- rhombohedral aluminium carbide, Rh at the Al position (4-fold site), 1 of 28 replaced: r2SCAN energy of substitution 4.03 eV
- Ga3Al5As8 (Pm), neutral As-on-Ga antisite (site 2 of 3), 64-atom cell, from the pure elements: r2SCAN+D3(BJ) (remark: doubtful: it includes the strain energy of another functional's geometry) defect formation energy 2.38 eV
- In2Al3P2As3(100) surface (C2, monoclinic), 9.1 Å thin film: HISS CBM depth below vacuum 3.33 eV
- Pt4AgTe8 (I-4m2, tetragonal), P at the Te position (4-fold site), 1 of 16 replaced: PBEsol energy of substitution 0.15 eV
- Hf3ZrRu4 (Pmmm), neutral Hf vacancy (site 1 of 2), 32-atom cell: HSE06 average DOS within approximately ±0.4 eV of the Fermi level 0.216 states/eV per atom
- CaZn11 (I4_1/amd, tetragonal): r2SCAN-L average DOS within approximately ±0.4 eV of the Fermi level 0.196 states/eV per atom
- RuNi3Al4 (P4/mmm, tetragonal): HISS average DOS within approximately ±0.4 eV of the Fermi level 0.238 states/eV per atom
- Y8Ge3TeSe4 (R-3m), neutral B interstitial, 32-atom cell: r2SCAN+rVV10 average DOS within approximately ±0.4 eV of the Fermi level 0.268 states/eV per atom
- Al3InGa4P6Sb2 (Pm, monoclinic): r2SCAN D_calc 4.080 g/cm3, mean nearest-neighbor separation 2.410 Å, cell parameter a 6.962 Å, lattice parameter b 4.018 Å, c-axis length 13.36 Å, β (conventional cell) 99.99 °
- Ga7PAs6 (Cm, monoclinic), neutral Ga vacancy (site 6 of 7), simulation box of 42 atoms: HSE06 (remark: doubtful) total spin moment ms of the cell 0.500 μ_B, max. atomic spin moment ms 0.113 μ_B
- PbSnO3 (R3c): PBEsol arithmetic mean of the Voigt and Reuss shear moduli 62.41 GPa, E_VRH 161.5 GPa, elastic tensor component C11 237.2 GPa, elastic tensor component C12 119.3 GPa, elastic tensor component C13 74.69 GPa, elastic tensor component C33 186.7 GPa
- MoN (molybdenum mononitride) (P6_3/mmc, hexagonal), Pb at the Mo position (site 2 of 2), 1 of 16 replaced: BEEF-vdW energy of substitution 6.18 eV
- SnSi6C(010) surface (Cm, monoclinic), 7.3 Å thin film: r2SCAN surface energy σ 1.10 J m⁻²
- Sr4ZnIn3(110) surface (P4/mmm, tetragonal), 5.6 Å thin film: LDA calculated VBM–CBM gap 0.00 eV
- Ta2VN3 (R32): TM heat of formation -1.25 eV atom⁻¹
- Hf6Ga2N (P-3m1, trigonal): PBEsol atomic volume 17.7 Å^3/atom
- MgAgF4 (P2_1/c, monoclinic), neutral Mg antisite on the Ag site, 24-atom simulation cell, with respect to the elemental phases: LDA (remark: doubtful: it includes the strain energy of another functional's geometry) defect formation energy -7.09 eV
- Rh3Sn(111) surface (Pm-3m, cubic), 9.0 Å thin film: PBEsol work function Φ 4.78 eV
- BaIrRhB2 (I-4m2, tetragonal), P at the B position, 1 of 10 replaced: HSE06 average DOS within approximately ±0.4 eV of the Fermi level 0.202 states/eV per atom
- Ba2TiS3Se (Immm): HSE06 calculated maximum gap around the Fermi energy 0.458 eV, calculated HOMO-LUMO gap 0.458 eV
- CdS (cadmium(II) sulfide) (R3m, rhombohedral), (11-20)-oriented surface, 10.3 Å thin film: HSE06 calculated direct band gap 2.645 eV [experimental value: bulk CdS (wurtzite, P63mc): band gap 2.5 eV]
- Ba3SrAu8Al4Sn4 (I4mm, tetragonal): PBEsol energy relative to the composition-weighted average of BaAu2AlSn and SrAu2AlSn in their P4/nmm forms 0.147 meV per atom
- A15 V3Pt, Pb at the vanadium position, 1 of 24 replaced: PBEsol energy of substitution 2.18 eV
- AgCuS (copper silver sulfide) (Pnma, orthorhombic), (100)-oriented surface, 4.0 Å thin film: BLYP+D3 ionisation energy 3.00 eV
- RhNi3Al4 (P4/mmm, tetragonal): HSEsol calculated VBM–CBM gap 0.00 eV
- Hf2WTiO8 (Imm2), (010) surface, 10.1 Å film: r2SCAN (remark: doubtful) magnetic moment 0.11 Bohr magnetons per atom
- Ti3PtSi4 (Pm, monoclinic), Ta at the Ti position (site 3 of 3), 1 of 12 replaced: r2SCAN energy of substitution 0.71 eV
- CaLaRh4In2 (P-6m2, hexagonal): r2SCAN+SOC (remark: doubtful: it includes the strain energy of another functional's geometry) heat of formation -0.53 eV atom⁻¹
- AgH2SO5 (P-1, triclinic), neutral Ag vacancy (site 1 of 2), simulation box of 36 atoms: HSE06 calculated HOMO-LUMO gap 1.288 eV, total spin moment ms of the cell 1 μ_B, max. atomic spin moment ms 0.566 μ_B
- HfCrFeAl (F-43m, cubic): LDA magnetic moment 0.75 Bohr magnetons per atom
- FeCoPt2 (Cmmm, orthorhombic), Ru at the Fe position, 1 of 8 replaced: PET-OMat-S (machine-learned potential) energy of substitution 0.93 eV
- La2HfO5 (C2/c): HSE06 cell parameter a 11.73 Å, lattice parameter b 5.611 Å, c-axis length 7.868 Å